First-principles data

monoclinic As$_{3}$BGa$_{3}$N (Cm) / PET-OMat-S (machine-learned potential) (remark: without LO-TO splitting) / highest Γ-point phonon frequency 802 cm^-1
hexagonal FePTi (P$\bar{6}$2m), S-on-P substitution (S$_\text{P}$) (next to 3 Fe and 6 Ti), sublattice concentration 1/9 / r2SCAN+SOC / DOS within ~0.4 eV of E$_{F}$ 0.652 states/eV per atom
monoclinic S$_{4}$Se$_{2}$Sn$_{3}$ (C2/m) / SevenNet-l3i5+D3(BJ) (machine-learned potential) / bulk elastic modulus 32 GPa
tetragonal BaPPt$_{2}$ (I4$_{1}$/amd), neutral Ba vacancy (V$_\text{Ba}$), periodic cell with 32 atoms / GGA-PBEsol / DOS within ~0.4 eV of E$_{F}$ 0.441 states/eV per atom
HoAgTe2 (P-421m), (001) surface, 9.3 Å film / GGA-PBEsol / DOS within ~0.2 eV of E$_{F}$ 1.435 states/eV per atom / spin polarisation in the vicinity of the Fermi level -68.64 % / maximum local spin moment 3.679 μB
tetragonal AgLaNiSi$_{2}$ (P4/nmm) / HSE06 hybrid DFT (remark: doubtful: it includes the strain energy of another functional's geometry) / formation energy from the elements -0.67 eV atom⁻¹
monoclinic AlB$_{2}$Ga$_{2}$P$_{5}$ (Cm), Cd-on-Ga substitution (Cd$_\text{Ga}$) (site 2 of 2), sublattice concentration 1/10 / r2SCAN meta-GGA / lattice parameter a 12.06 Å / lattice parameter b 3.537 Å / c 8.870 Å / mean distance between the dopant and its 4 nearest neighbours 2.465 Å / change in average atomic volume 0.578 %
monoclinic GeNiPt$_{5}$Si$_{2}$ (C2), neutral Pt on the Ge site (Pt$_\text{Ge}$), periodic cell with 36 atoms / r2SCAN+SOC / DOS within ~0.4 eV of E$_{F}$ 0.352 states/eV per atom
HfZr2Rh3 (Immm), (010) surface, 8.7 Å film / r2SCAN+SOC / DOS within ~0.2 eV of E$_{F}$ 0.773 states/eV per atom
TiAl3-type Pd3In (I4/mmm), Ti substituting for In, 1 in 8 / r2SCAN meta-GGA / energy of substitution -0.33 eV
ZnTiO3 (Cmc21), (110) surface, 11.8 Å film / rigid-ion Morse (force field) / γ$_{surf}$ 1.78 J m⁻²
triclinic Ir$_{3}$Zn$_{7}$ (P$\bar{1}$) / SCAN+rVV10 / DOS within ~0.4 eV of E$_{F}$ 0.295 states/eV per atom